DFT results

| compound | symmetry | case | functional | remark | result |
|---|---|---|---|---|---|
| c-indium oxide | - | chromium at the indium position, In site with O coordination number 6 and average bond distance 2.18 Å, supercell moment 2 μB for charge +1, 3 μB for charge 0, metastable atomic arrangement for charge +1 | HISS + one-dimensional multiphonon theory with HSE06 coupling | other routes probably dominate; depends on where the coupling is taken; such values missed their lab check badly, and real capture can be far faster | electron capture cross-section σ_n at 300 K via direct multiphonon emission, defect charge q = +1 before capture 1.5e-20 cm² |
| S at the symmetric Σ9 (221)[11̄0] tilt GB in Rh (fcc) | - | at interstitial sites, 2.31 atoms nm⁻² of solute | PBEsol + Landauer transport | the same calculation in r2SCAN missed its lab check on pure metals' clean boundaries; may not be converged | segregation-induced change in GB specific resistance 0.084 fΩ m²; AR 0.492 fΩ m²; 1 − T̄ (T̄ = mean electron transmission probability) 52.4 %; Landauer conductance divided by cross-sectional area 1.067 ×10¹⁵ S/m² |
| NbAs | I41md | free-standing 0.59 nm thick (001) film, 4 atomic layers, unlike faces with the top one Nb-terminated, with 8.3 H atoms/nm² adsorbed in an ordered layer on the top face, 300 K, current along the less conductive in-plane <100> axis | PBEsol + non-self-consistent spin-orbit coupling on rescaled r2SCAN geometries | not checked against measurements; functionals differ widely on its moments | ballistic electrical conductance per unit transverse length 3.11 G₀/nm; ballistic conductance per unit area 0.413 ×10¹⁵ S/m²; ballistic conductance per area normalized to the bulk value 8.89; electrical conductivity normalized to the bulk value for the same constant relaxation time 4.46 |
| amorphous In-Ga-Zn oxide (In:Ga:Zn = 2:1:2) | - | O vacancy (charge +1; the missing O was bonded to 2 In, 1 Ga and 1 Zn; nearest metals Zn at 1.9 Å, In at 2.2 Å, Ga at 2.4 Å, In at 2.6 Å and Zn at 3.1 Å) | DFT-HSE06 | not checked against measurements; a learned potential made the glass; it may ionize in a larger cell | energy relative to the average of the two neighboring charge states (positive if this form is never stable) 0.52 eV |
| amorphous In-Ga-Zn oxide (In:Ga:Zn = 1:3:6) | - | O atom (neighbours Ga at 1.80 Å (which has 4 O), Zn at 1.90 Å (4 O), Zn at 2.13 Å (5 O)), defect-free, quenched sample 2, 1 eV broadening, energy scale calibrated to ZnO's measured peak | r2SCAN with a full core hole | such values missed their lab check; a learned potential made the glass | O K-edge onset energy (σ = 0.25 Mb) 531.71 eV; O K-edge XAS centroid (528–548 eV) 538.55 eV; energy position of peak 1 of 3 in the O K-edge X-ray absorption near-edge structure 535.2 eV; hν at the 2nd of 3 O K-edge absorption maxima 537.6 eV; O K-edge photoabsorption peak location (no. 3 of 3) 545.6 eV |
| one Ga atom on a free-standing octahedral (1T) TiS₂ monolayer missing one S atom from its upper face | - | adsorption geometry, approach from the underside | r2SCAN+rVV10 | - | Bader effective charge of Ga, positive for electron loss 0.69 e; Ga magnetic moment (Hirshfeld) 0.00 μ_B; net spin moment 3 μ_B; shortest Ga-S distance 2.63 Å |
| reaction C₂H₄(a) → CH₂CH(a) + H(a) on PtSi(011), Si termination, b < a < c axis convention | - | - | rev-vdW-DF2 | this method missed its lab check | activation barrier relative to the adsorbed reactant 1.64 eV; TS energy vs. gas-phase reactant -0.16 eV |
| AlB2-type MgB2 | P6/mmm | r2SCAN structure | LAK | - | v_F (Fermi-surface average) 9.68 ×10⁵ m/s |
| amorphous HfO₂ surface with an OH density of 6.7 nm⁻² | - | tetrakis(dimethylamido)titanium adsorbed, surface cell area 1.19 nm², p = 10 Pa | transition-state theory on ωB97M-V//r2SCAN+rVV10 | not checked against measurements; includes a rearrangement of the surface; one patch of a glass that a learned potential made | log10 of the equilibrium fractional coverage of the molecular (non-dissociated) precursor state at 250 °C, ignoring its reactions -2.9 |
| 4H-silicon carbide | - | fluorine-vacancy pair (F_C–Va_Si), 4H polytype, charge +2, spin 3/2, on the hexagonal site of Si and the quasi-cubic site of C, about Cs symmetry, nucleus: Si with 4 C at 1.84 to 1.89 Å, 1.84 Å from the atom with the most spin | DFT-HSE06 | a state with opposed spins is lower; not HSE06's ground state; the isotropic part lacks core polarization | ²⁹Si HFC A_xx (principal value of smallest magnitude) 11.3 MHz; ²⁹Si hyperfine parameter A_2 (principal values ordered by magnitude) 11.7 MHz; ²⁹Si principal hyperfine coupling constant of largest magnitude 12.4 MHz |
| amorphous MoO3 with 4.1 OH per nm² (a model of molybdenum's native oxide) | - | reaction pyridine → C5H5N(H)* (in which the surface's O-H bond parts, with what it took from the surface in brackets), 1.46 nm² cell, gas at 10 Pa | transition-state theory on optB88-vdW//r2SCAN+rVV10 | r2SCAN+rVV10 missed its lab check on sticking probabilities; no saddle was found; one patch of a glass that a learned potential made; other bonds change too; the product can fall back, so it assumes a further step that takes 1 s | log10(net TOF / s⁻¹) at 150 °C, without competing reactions 4.5; log10(net TOF / s⁻¹) at 250 °C, without competing reactions 3.9; log10(net TOF / s⁻¹) at 350 °C, without competing reactions 1.4; log10(net TOF / s⁻¹) at 450 °C, without competing reactions -0.5 |
| bare (0001) face of ruthenium | - | reaction [C5H9O2]* + Ru(tmm)(CO)3 → [C5H9O2]Ru(tmm)(CO)2* + CO (Ru(tmm)(CO)3 = tricarbonyl(trimethylenemethane)ruthenium) at a full inhibitor layer of pivalic acid (bound by tBuCOOH → C5H9O2* + ½ H2; 3.8 per nm²), less one molecule per cell,, surface cell area 1.57 nm², p = 10 Pa | transition-state theory on optB88-vdW//r2SCAN+rVV10 | not checked against measurements; from a constrained structure, not a true saddle; the products lie above the transition state; the separated products may be too high; with estimated vibrations | log10(net TOF / s⁻¹) at 150 °C, without competing reactions -10.6; log10(net TOF / s⁻¹) at 250 °C, without competing reactions -8.5; log10(net TOF / s⁻¹) at 350 °C, without competing reactions -7.1 |